Ru in P6$_3$/mmc, Nb randomly substituted for Ru, concentration of 6.2 per 100 host sites; r2SCAN on PBEsol geometries; approx. Ru share of PDOS(E$_F$): 95 %; approx. Nb share of PDOS(E$_F$): 5 %
Al in Fm$\bar{3}$m, In randomly substituted for Al, concentration of 5.8 per 100 host sites; r2SCAN on PBEsol geometries; approx. Al share of PDOS(E$_F$): 83 %; approx. In share of PDOS(E$_F$): 17 %
intermetallic NiAl in Pm$\bar{3}$m, Cu randomly substituted for Ni, 11.8 defects per 100 lattice sites, i.e. 24% of the Ni sublattice; r2SCAN on PBEsol geometries; approx. Ni share of PDOS(E$_F$): 80 %; approx. Al share of PDOS(E$_F$): 11 %; approx. Cu share of PDOS(E$_F$): 9 %